Calculated properties

According to LAK, Be2SeS (P-4m2) has a cell volume per atom of 16.1 Å³ per atom.
According to GGA-PBEsol, ScNbO4 (Pmn21) has a cell volume per atom of 11.3 Å³ per atom.
At the LDA level, GeSb2Te4 (R3m) shows a cell volume per atom of 30.0 Å³ per atom.
According to GGA-PBEsol, MoP2 (C2/m) has a cell volume per atom of 14.3 Å³ per atom.
At the GGA-PBEsol level, InAl2N3 (Cmc21) shows a cell volume per atom of 12.0 Å³ per atom.
At the Stillinger-Weber (force field) level, ordered Hg0.5Zn0.5S0.5Se0.5 (R3m) shows a cell volume per atom of 24.0 Å³ per atom.
At the GGA-PBEsol level, Ga5AsSb4 (I-4) shows a cell volume per atom of 27.3 Å³ per atom.
According to GGA-PBE, ordered Sn0.5Si0.5 (I-4m2) has a cell volume per atom of 21.8 Å³ per atom.
According to r²SCAN, Ti2PtPdSi2 (Pmn21) has a cell volume per atom of 14.7 Å³ per atom.
According to PET-MAD-S 1.6+D3(BJ) (machine-learned potential), ordered W0.5Mo0.5STe (Cm) has a cell volume per atom of 21.3 Å³ per atom.
At the GGA-PBEsol level, AuCuSn2 (Imm2) shows a cell volume per atom of 20.4 Å³ per atom.
At the GGA-PBEsol level, Mg3ZnSe4 (P-43m) shows a cell volume per atom of 25.2 Å³ per atom.
At the MACE-MPA-0+D3(BJ) (machine-learned potential) level, BiSbTe3 (P2/m) shows a cell volume per atom of 32.8 Å³ per atom.
According to GGA-PBEsol, Cd3Zn3Se3TeS2 (Cm) has a cell volume per atom of 24.8 Å³ per atom.
According to PBE+D3(BJ), ScAlB10N12 (Imm2) has a cell volume per atom of 9.5 Å³ per atom.
At the GGA-PBEsol level, ordered In0.5Ga0.5P0.5Sb0.5 (R3m) shows a cell volume per atom of 27.1 Å³ per atom.